Calculations on a vacancy of In in InGaZnO4 [P2/m] (Ga and Zn ordered in rows, charge -2, spin 1/2, on the In site with 6 O at a mean 2.19 Å, about Cs symmetry, nucleus: Zn with 5 O at 1.96 to 2.21 Å, 2.02 Å from the atom with the most spin) with PBEsol on HSE06 geometries (remark: the isotropic part lacks core polarization) yield a ⁶⁷Zn isotropic hyperfine interaction A_iso of -20.4 MHz and an axial hyperfine parameter b(⁶⁷Zn) (where A∥ = a + 2b) of 4.96 MHz.

With r²SCAN, we obtain for an O atom (bonded to 2 In and 1 Ga; to 3 In and 1 Ga without the defect; 2.19 Å from the defect) at interstitial H (charge -1; as a hydroxyl; nearest metals Ga at 2.4 Å, In at 2.6 Å, In at 2.6 Å, Ga at 2.8 Å and In at 2.9 Å) in amorphous ternary oxide containing indium and gallium in a mole ratio of 2 to 1 (remark: such values missed their lab check; a learned potential made the glass; metals trap two of the electrons, and in HSE06 such forms are almost never as stable as charge +1) a ¹⁷O quadrupole coupling constant (C_Q) of 4.32 MHz and an electric field gradient asymmetry parameter of 0.38.

Calculations on an extra Cs atom in fluorosilicate glass (SiOF) with 7% F (charge +1, mean over cells) with HSE06 on r2SCAN geometries (remark: not checked against measurements; the glass is a bond-switching model) yield an effective migration barrier over 10 Å, measured from the lowest site of 1.86 eV.

With ωB97M-V//ωB97X-D3(BJ), we obtain for the gas-phase dissociative ionization e⁻ + IrCp(CO)2 → IrCp(CO)⁺ + CO + 2 e⁻ (remark: not checked against measurements; far from the other functionals) a thermochemical threshold at 0 K of 9.69 eV.

With GGA-PBEsol, we obtain for Y2MgCu2 [P4/mbm] (r2SCAN structure) an areal ballistic conductance for transport normal to the (001) plane of 0.531 ×10¹⁵ S/m², an areal ballistic conductance for transport normal to the (100) plane of 0.605 ×10¹⁵ S/m², an areal ballistic conductance for transport normal to the (110) plane of 0.592 ×10¹⁵ S/m², an areal ballistic conductance for transport normal to the (101) plane of 0.589 ×10¹⁵ S/m² and an areal ballistic conductance for transport normal to the (111) plane of 0.602 ×10¹⁵ S/m².

Calculations on TaCl5 adsorbed on the clean m-ZrO2(-111) surface (molecular adsorption, coverage 0.75 nm⁻²) with HSE06-D3//r2SCAN+rVV10 (remark: not checked against measurements) yield a ΔE_ads (negative means binding) of -3.78 eV.

Calculations on the reaction O-H* + RuCpEt(CO)2 → O-Ru(C5H5)(CO)2* + C2H6 (RuCpEt(CO)2 = dicarbonyl(cyclopentadienyl)(ethyl)ruthenium) on SiOCH, modeled as methylated amorphous SiO2 with 2.8 Si-CH3 and 1.4 OH per nm² (in-plane cell area 1.45 nm², pressure of the gas 10 Pa) with transition-state theory on ωB97M-V//r2SCAN+rVV10 (remark: r2SCAN+rVV10 missed its lab check on sticking probabilities; a lower path may exist; one patch of a glass that a learned potential made; the slab may have a lower form; with estimated vibrations) yield a common logarithm of the net per-site reaction rate in s⁻¹ at 150 °C, competition from other reactions ignored of -10.1, a common logarithm of the net per-site reaction rate in s⁻¹ at 250 °C, competition from other reactions ignored of -8.5, a common logarithm of the net per-site reaction rate in s⁻¹ at 350 °C, competition from other reactions ignored of -7.3 and a common logarithm of the net per-site reaction rate in s⁻¹ at 450 °C, competition from other reactions ignored of -6.4.

With transition-state theory on optB88-vdW//r2SCAN+rVV10, we obtain for the reaction Mo(PhEt)2 → C16H19Mo* + H* (by C-H scission; Mo(PhEt)2 = bis(ethylbenzene)molybdenum) on bare Ru(0001) slab (in-plane cell area 1.01 nm², pressure of the gas 10 Pa) (remark: r2SCAN+rVV10 missed its lab check on sticking probabilities; a structure isn't fully relaxed; crowded by its periodic images; the adsorbed molecule has a nearly broken bond) a common logarithm of the net per-site reaction rate in s⁻¹ at 150 °C, competition from other reactions ignored of 4.2, a common logarithm of the net per-site reaction rate in s⁻¹ at 250 °C, competition from other reactions ignored of 4.1, a common logarithm of the net per-site reaction rate in s⁻¹ at 350 °C, competition from other reactions ignored of 4.1 and a common logarithm of the net per-site reaction rate in s⁻¹ at 450 °C, competition from other reactions ignored of 4.0.

With HSE06 ΔSCF on r2SCAN+rVV10 geometries, we obtain for a surface F atom (bonded to Hf, and to Hf of the adsorbate; 0.1 Å below the adsorbate-free surface's top heavy atom) beside intact adsorbed HfCl4 on fluorinated monoclinic HfO2(-111) surface (18.3 F/nm²) (at a coverage of 0.76/nm²) (remark: its lab check passed, but had no case like this; the surface is metastable, as it has a lower form; partly dissociated, with a bond stretched by over 18%; a bond of the surface opens) a F 1s core-electron binding energy (CEBE) from the adsorbate-free substrate's vacuum level on a scale anchored to one measured line of 691.97 eV.

With r2SCAN+rVV10, we obtain for Pbca HfO2 with 3.12% Sn cation-site substitution and 3.12% uncompensated O-site vacancies (zero external stress, random alloy modelled by one Hf31SnO62 SQS) a mean qB(Sn) of 0.53 e, a mean qB(Hf) of 2.71 e and a mean qB(O) of -1.36 e.

With rev-vdW-DF2 on r2SCAN+rVV10 geometries, we obtain for one N2 molecule in Al2SiO5 in the amorphous state (closest guest–host pair N···O at 2.25 Å, in one cell's bottleneck, bounded by a ring of 3 Al, 3 Si and 6 O and centred 1.95 Å from the nearest atom of the glass without the guest) (remark: not checked against measurements; a learned potential made the glass; bonds of the glass change; counted from a lower form of the glass; the top is approximate, as no saddle converged) a percolation barrier for diffusion through the glass, measured from the deepest site of 2.62 eV.

With transition-state theory with Eckart tunneling on PW6B95-D3(BJ)//ωB97X-D3(BJ), we obtain for the gas-phase reaction HCl + cyclo[OSiH2OSiH2OSiH2] → HOSiH2OSiH2OSiH2Cl (second reactant: a molecular model of a siloxane ring of three Si; surface modeled: silica) (remark: not checked against measurements; part of the path wasn't followed, so the barrier may be higher) a common logarithm of the high-pressure limiting rate coefficient in cm³ molecule⁻¹ s⁻¹ at 100 °C of -24.3, a common logarithm of the high-pressure limiting rate coefficient in cm³ molecule⁻¹ s⁻¹ at 200 °C of -21.8, a common logarithm of the high-pressure limiting rate coefficient in cm³ molecule⁻¹ s⁻¹ at 300 °C of -20.2 and a common logarithm of the high-pressure limiting rate coefficient in cm³ molecule⁻¹ s⁻¹ at 400 °C of -19.0.